monoclinic Hf1 Mg3 N6 Ti1 Zr1 [C2, #5] | optPBE-vdW | bulk modulus 188 GPa
orthorhombic C6 Ge5 W1 [C222, #21] | GFN1-xTB (tight binding) | bulk modulus 154 GPa
cubic Au1 O6 Sc1 Sr2 [Fm-3m, #225] | HSE06 | bulk modulus 161 GPa
cubic Ge1 Hf1 Li1 Rh1 [F-43m, #216] | PBEsol | bulk modulus 154 GPa
hexagonal molybdenum monoarsenide [P-6m2, #187] | PBEsol | bulk modulus 203 GPa
orthorhombic Al2 Ga1 P3 [Imm2, #44] | GFN1-xTB (tight binding) | bulk modulus 67 GPa
monoclinic Al1 B1 P2 [Cm, #8] | PBEsol | bulk modulus 113 GPa
Li2TlAsSe4 [I-42m] | MACE-MPA-0 (machine-learned potential) | bulk modulus 15 GPa
orthorhombic Mg2 O5 Te1 [Cmcm, #63] | SevenNet-0 (machine-learned potential) | bulk modulus 118 GPa
trigonal Ga1 In1 Se1 Te1 [P3m1, #156] | LDA | bulk modulus 30 GPa
cubic Cr3 V1 [Fm-3m, #225] | r2SCAN | bulk modulus 264 GPa
Zr3Pt6Fe2Co [C2/m] | PET-OMat-S (machine-learned potential) | bulk modulus 174 GPa
rhombohedral F6 Os1 Rb1 [R-3, #148] | PBEsol | bulk modulus 12 GPa
cubic At1 Au1 [F-43m, #216] | PBEsol | bulk modulus 43 GPa
tetragonal Hf4 In1 Rh1 [P4/mmm, #123] | PET-MAD-S 1.6 (machine-learned potential) | bulk modulus 104 GPa
tetragonal In2 La5 N2 Ti1 [I4/mmm, #139] | PBEsol | bulk modulus 79 GPa
cubic Cr1 Mn1 Nb2 [Fm-3m, #225] | PBEsol | bulk modulus 230 GPa
tetragonal Ag1 Pt5 Ta2 [P4/mmm, #123] | SevenNet-0 (machine-learned potential) | bulk modulus 251 GPa
Y3CuAl3Sn2 [P-62m] | HSE06 | bulk modulus 76 GPa
monoclinic Co3 Cu2 Ni1 Pt6 [C2/m, #12] | PBEsol | bulk modulus 244 GPa
tetragonal Ag1 Ta1 Zr1 [P4/nmm, #129] | EAM (force field) | bulk modulus 129 GPa
TeAsCl [P3m1] | BEEF-vdW | bulk modulus 17 GPa
cubic F6 K2 Mg1 Zn1 [Fm-3m, #225] | PET-MAD-S 1.6 (machine-learned potential) | bulk modulus 82 GPa
rhombohedral F3 K3 O3 W1 [R3, #146] | CHGNet 0.3.0 (machine-learned potential) | bulk modulus 24 GPa
orthorhombic Ge3 Mo1 Pd3 Ti2 [Amm2, #38] | PET-OMAD-S (machine-learned potential) | bulk modulus 172 GPa
orthorhombic As2 Ga3 In2 Sb3 [Imm2, #44] | PET-MAD-S 1.6 (machine-learned potential) | bulk modulus 51 GPa
orthorhombic Al2 Co3 Ni2 Rh1 [Fmmm, #69] | PBEsol | bulk modulus 198 GPa
rhombohedral Fe1 Li1 O6 Sn2 [R3, #146] | Hartree-Fock (remark: not the ground state) | bulk modulus 170 GPa
cubic Ge1 Nb1 Rh1 [F-43m, #216] | LDA | bulk modulus 202 GPa
rhombohedral Cu1 Ir1 Sr2 [R3m, #160] | MACE-MPA-0 (machine-learned potential) | bulk modulus 25 GPa
CaZn2GaAl [I-4m2] | PBEsol | bulk modulus 66 GPa
trigonal Hg1 S2 Zn1 [P3m1, #156] | SevenNet-l3i5+D3(BJ) (machine-learned potential) | bulk modulus 64 GPa